Computed values

Crystal & Symmetry & Method & Result \\
\hline
orthorhombic MnHfSi & #62 & DFT-r2SCAN & mean Bader basin volume (Hf) 14.2 Å³; mean Bader basin volume (Mn) 13.5 Å³; mean Bader basin volume (Si) 19.2 Å³ \\
trigonal MoLa2Ba3O9 & #164 & DFT-r2SCAN & mean Bader basin volume (Ba) 25.7 Å³; mean Bader basin volume (La) 17.6 Å³; mean Bader basin volume (Mo) 8.3 Å³; mean Bader basin volume (O) 15.4 Å³ \\
triclinic CeP5O14 & - & r2SCAN+U & mean Bader basin volume (Ce) 17.5 Å³; mean Bader basin volume (P) 2.9 Å³; mean Bader basin volume (O) 16.8 Å³ \\
C2H10MgN8O4 & P21/c & r2SCAN+rVV10 & mean Bader basin volume (Mg) 4.7 Å³; mean Bader basin volume (C) 8.3 Å³; mean Bader basin volume (O) 17.8 Å³; mean Bader basin volume (N) 12.7 Å³; mean Bader basin volume (H) 2.6 Å³ \\
monoclinic RbCmW2O8 & #15 & DFT-r2SCAN & mean Bader basin volume (Rb) 23.3 Å³; mean Bader basin volume (Cm) 16.7 Å³; mean Bader basin volume (W) 9.2 Å³; mean Bader basin volume (O) 13.6 Å³ \\
hexagonal PtHf6Sb2 & #189 & DFT-r2SCAN & mean Bader basin volume (Hf) 17.4 Å³; mean Bader basin volume (Pt) 26.9 Å³; mean Bader basin volume (Sb) 29.5 Å³ \\
rhombohedral Al6PtLa2Ge4 & #166 & DFT-r2SCAN & mean Bader basin volume (La) 23.4 Å³; mean Bader basin volume (Pt) 40.2 Å³; mean Bader basin volume (Al) 8.6 Å³; mean Bader basin volume (Ge) 34.4 Å³ \\
tetragonal NbRuSr2O6 & #87 & DFT-r2SCAN & mean Bader basin volume (Sr) 15.9 Å³; mean Bader basin volume (Ru) 11.2 Å³; mean Bader basin volume (Nb) 8.8 Å³; mean Bader basin volume (O) 12.3 Å³ \\
triclinic Bi7La2O14 & #1 & r2SCAN+rVV10 & mean Bader basin volume (La) 18.7 Å³; mean Bader basin volume (Bi) 21.7 Å³; mean Bader basin volume (O) 14.8 Å³ \\
C16H15ClN2OS & P-1 & r2SCAN+rVV10 & mean Bader basin volume (C) 10.0 Å³; mean Bader basin volume (H) 6.3 Å³; mean Bader basin volume (O) 18.3 Å³; mean Bader basin volume (N) 13.5 Å³; mean Bader basin volume (S) 29.2 Å³; mean Bader basin volume (Cl) 30.1 Å³ \\
tetragonal Cr2Ba2OSe2F2 & #139 & DFT-r2SCAN & mean Bader basin volume (Ba) 23.9 Å³; mean Bader basin volume (Cr) 11.3 Å³; mean Bader basin volume (O) 13.2 Å³; mean Bader basin volume (Se) 30.8 Å³; mean Bader basin volume (F) 14.5 Å³ \\
triclinic Na4O4C & #1 & DFT-r2SCAN & mean Bader basin volume (Na) 9.8 Å³; mean Bader basin volume (C) 3.3 Å³; mean Bader basin volume (O) 20.9 Å³ \\
cubic CdPbCs2Br6 & #225 & r2SCAN+rVV10 & mean Bader basin volume (Cs) 42.2 Å³; mean Bader basin volume (Pb) 23.6 Å³; mean Bader basin volume (Cd) 16.5 Å³; mean Bader basin volume (Br) 40.2 Å³ \\
orthorhombic Ag2BaSiS4 & #23 & DFT-r2SCAN & mean Bader basin volume (Ag) 21.5 Å³; mean Bader basin volume (Ba) 26.3 Å³; mean Bader basin volume (Si) 5.7 Å³; mean Bader basin volume (S) 27.6 Å³ \\
cubic Zn6PdRhBa2 & #225 & DFT-r2SCAN & mean Bader basin volume (Ba) 28.1 Å³; mean Bader basin volume (Rh) 23.4 Å³; mean Bader basin volume (Pd) 23.5 Å³; mean Bader basin volume (Zn) 21.4 Å³ \\
orthorhombic In4Mg2Sc & #65 & DFT-r2SCAN & mean Bader basin volume (Sc) 13.2 Å³; mean Bader basin volume (Mg) 9.0 Å³; mean Bader basin volume (In) 34.9 Å³ \\